LaAgCdAs2 (P3m1, No. 156)
functional: r2SCAN + SOC
magnitude of the valence-band spin splitting: 0.00 meV
spin-splitting coefficient α_VB: 0.06 eV Å
conduction-band spin splitting Δ_c: 0.00 meV
spin-splitting strength α in the conduction band: 0.23 eV Å

La3YSe6 (P21/c)
functional: r2SCAN + SOC
magnitude of the valence-band spin splitting: 0.00 meV
spin-splitting coefficient α_VB: 0.00 eV Å
conduction-band spin splitting Δ_c: 0.00 meV
spin-splitting strength α in the conduction band: 0.00 eV Å

BaZn2(PO4)2 (P21/c, No. 14)
functional: r2SCAN + SOC
magnitude of the valence-band spin splitting: 0.00 meV
spin-splitting coefficient α_VB: 0.00 eV Å
conduction-band spin splitting Δ_c: 0.00 meV
spin-splitting strength α in the conduction band: 0.00 eV Å

La2ThS5 (Pnma, No. 62)
functional: r2SCAN + SOC
magnitude of the valence-band spin splitting: 0.00 meV
spin-splitting coefficient α_VB: 0.00 eV Å
conduction-band spin splitting Δ_c: 0.00 meV
spin-splitting strength α in the conduction band: 0.00 eV Å

NaInI2 (R3m)
functional: r2SCAN + SOC
magnitude of the valence-band spin splitting: 0.00 meV
conduction-band spin splitting Δ_c: 87 meV

MgSiAsP (Cc, No. 9)
functional: r2SCAN + SOC
magnitude of the valence-band spin splitting: 2 meV
spin-splitting coefficient α_VB: 0.13 eV Å
conduction-band spin splitting Δ_c: 0.00 meV

Fr2PoBr4Cl2 (I4/mmm, No. 139)
functional: r2SCAN + SOC
magnitude of the valence-band spin splitting: 0.00 meV
spin-splitting coefficient α_VB: 0.00 eV Å
conduction-band spin splitting Δ_c: 0.00 meV
spin-splitting strength α in the conduction band: 0.00 eV Å

Na2Sr3CeO6 (C2/m, No. 12)
functional: r2SCAN + SOC
magnitude of the valence-band spin splitting: 0.00 meV
spin-splitting coefficient α_VB: 0.00 eV Å
conduction-band spin splitting Δ_c: 0.00 meV
spin-splitting strength α in the conduction band: 0.00 eV Å

Sr6BiSb2P (P21/c, No. 14)
functional: r2SCAN + SOC
magnitude of the valence-band spin splitting: 0.00 meV
spin-splitting coefficient α_VB: 0.00 eV Å
conduction-band spin splitting Δ_c: 0.00 meV
spin-splitting strength α in the conduction band: 0.00 eV Å

C11H9N3O4 (P21/m, No. 11)
functional: r2SCAN + SOC
magnitude of the valence-band spin splitting: 0.00 meV
spin-splitting coefficient α_VB: 0.00 eV Å
conduction-band spin splitting Δ_c: 0.00 meV
spin-splitting strength α in the conduction band: 0.00 eV Å

Ga10Si2O19 (Cmc21, No. 36)
functional: r2SCAN + SOC
magnitude of the valence-band spin splitting: 0.00 meV
conduction-band spin splitting Δ_c: 0.00 meV

NaAcTi2O6 (Imm2, No. 44)
functional: r2SCAN + SOC
magnitude of the valence-band spin splitting: 6 meV
conduction-band spin splitting Δ_c: 0.00 meV

HfZrCo2Sb2 (Pm, No. 6)
functional: r2SCAN + SOC
magnitude of the valence-band spin splitting: 0.00 meV
spin-splitting coefficient α_VB: 0.08 eV Å
conduction-band spin splitting Δ_c: 0.00 meV
spin-splitting strength α in the conduction band: 0.05 eV Å

Rb2K3TcO6 (C2/m, No. 12)
functional: r2SCAN + SOC
magnitude of the valence-band spin splitting: 0.00 meV
spin-splitting coefficient α_VB: 0.00 eV Å
conduction-band spin splitting Δ_c: 0.00 meV
spin-splitting strength α in the conduction band: 0.00 eV Å

Cd3O2(SO4) (P-1, No. 2)
functional: r2SCAN + SOC
magnitude of the valence-band spin splitting: 0.00 meV
spin-splitting coefficient α_VB: 0.00 eV Å
conduction-band spin splitting Δ_c: 0.00 meV
spin-splitting strength α in the conduction band: 0.00 eV Å

K2Ti2Se5 (C2/c, No. 15)
functional: r2SCAN + SOC
magnitude of the valence-band spin splitting: 0.00 meV
spin-splitting coefficient α_VB: 0.00 eV Å
conduction-band spin splitting Δ_c: 0.00 meV
spin-splitting strength α in the conduction band: 0.00 eV Å